DFT results

According to r²SCAN, Sr3Cu2Zn2As4 [P-3m1] (at 300 K) has a heat-carrier mean free path (median) of 33 nm, a v<sub>median</sub> of heat-carrying phonons of 2.3 km s⁻¹ and a thermal-conductivity-weighted median phonon lifetime of 14 ps.

At the r²SCAN level, Ba<sub>2</sub>HfTiO<sub>6</sub> [#99] (at 600 K) shows a heat-carrier mean free path (median) of 7.9 nm, a v<sub>median</sub> of heat-carrying phonons of 2.9 km s⁻¹ and a thermal-conductivity-weighted median phonon lifetime of 3.1 ps.

According to r²SCAN, BaAlGeH [#156] (at 300 K) has a heat-carrier mean free path (median) of 46 nm, a v<sub>median</sub> of heat-carrying phonons of 2.2 km s⁻¹ and a thermal-conductivity-weighted median phonon lifetime of 21 ps.

According to r²SCAN, Gd<sub>3</sub>WO<sub>6</sub>Cl<sub>3</sub> [#176] (at 300 K) has a heat-carrier mean free path (median) of 19 nm, a v<sub>median</sub> of heat-carrying phonons of 2.5 km s⁻¹ and a thermal-conductivity-weighted median phonon lifetime of 7.1 ps.